Formula  Symmetry  Case  Functional  Remark  Result
TiSTe  P3m1  -  rVV10  -  volume 23.8 Å³ per atom
yttrium chromium cobalt oxide YCr₃Co₄O₁₂  Im3̄  -  PBE+U  -  maximum site-projected spin moment 3.000 μ_B
lanthanum indium nitride LaIn₂N₃  P3̄m1  ordered P3m1 structure with 33% unlike-atom pairs  PET-OMAD-S (machine-learned potential)  -  volume 14.2 Å³ per atom
SnWO5  Pm  -  LDA  doubtful: it includes the strain energy of another functional's geometry  formation energy -2.08 eV per atom